Simulation summary

| formula | space group | case | theory | remark | result |
|---|---|---|---|---|---|
| Br3 Cs4 H1 | Cmmm, No. 65 | Te_Br defect (site 1 of 2), 8.33% Te | DFT (PBEsol) | - | total magnetic moment per cell 1 Bohr magnetons; maximum site-projected spin moment 0.538 Bohr magnetons |
| D024 TiPt3 | - | Sr_Ti defect (site 2 of 2), 1 in 12 | HSE06 hybrid DFT | - | average DOS within approximately ±0.4 eV of the Fermi level 0.337 states/eV per atom |
| Ba1 Cu1 Se2 | - | (001) slab, about 9 Å thick (on the ordered crystal's own axes), with S for the outermost Se | HISS | - | E_vac − EF 5.32 eV |
| Ge1 Ta1 Ti2 | P4/mmm, No. 123 | - | r2SCAN meta-GGA | - | average DOS within approximately ±0.2 eV of the Fermi level 0.748 states/eV per atom; mean Fermi velocity ⟨vF⟩ 3.021 10⁵ m/s |
| Ag1 O3 Se1 | - | 2D slab | TM | - | average DOS within approximately ±0.4 eV of the Fermi level 0.419 states/eV per atom |
| Co2Pt3Ni4 | C2/m | neutral Co-on-Pt antisite (next to 4 Co, 6 Ni and 2 Pt), 36-atom cell, from the pure elements | GAM | doubtful: it includes the strain energy of another functional's geometry | defect formation enthalpy ΔHf -0.11 eV |
| Al5 Cu1 Ti1 | R3m, No. 160 | - | DFT (PBEsol) | - | average DOS within approximately ±0.4 eV of the Fermi level 0.586 states/eV per atom |
| Cu3 S4 Sb1 | Pmn2_1, No. 31 | Te_S defect (site 3 of 3), 1 in 16 | HSE06 hybrid DFT | - | average DOS within approximately ±0.4 eV of the Fermi level 0.009 states/eV per atom |
| As1 Ga4 N1 P2 | Cm, No. 8 | Se_P defect (site 2 of 2), 1 in 8 | TM | - | theoretical HOMO-LUMO gap 0.000 eV |
| Cs5F4Cl | C2/m | (100) surface, 12.5 Å film | HSE06 hybrid DFT | - | IP 5.41 eV |
| cadmium orthostannate | Pbam, No. 55 | Al_i× defect, 28-atom cell | DFT-LDA | - | theoretical HOMO-LUMO gap 0.000 eV |
| Ir1 Ni1 O6 Sr3 | R-3c, No. 167 | Ir_i× defect, 44-atom cell | HSE06 hybrid DFT | - | theoretical largest energy gap near the Fermi level 1.399 eV; theoretical HOMO-LUMO gap 0.205 eV; total magnetic moment per cell 11 Bohr magnetons; maximum site-projected spin moment 1.728 Bohr magnetons |
| BeCdSi2As4 | I-4 | Al substituting for Cd, 1 in 4 | r2SCAN+D3(BJ)+SOC | - | substitution energy E_sub 0.25 eV |
| Sn1 Zr2 | Pnma, No. 62 | Zr_i× defect, 24-atom cell, Zr-rich | LAK | doubtful: it includes the strain energy of another functional's geometry | defect formation enthalpy ΔHf 5.87 eV |
| (10-10) V2GaC MAX phase surface | - | 12.6 Å film | r2SCAN meta-GGA | - | E_vac − EF 4.01 eV |
| (10-10) As1 Ir1 Zr1 surface | P-62m, No. 189 | 11.4 Å film | DFT (PBEsol) | - | avg. NN distance rNN 2.567 Å; z_max − z_min of the slab's atomic positions 10.04 Å; shortest interatomic distance 2.474 Å |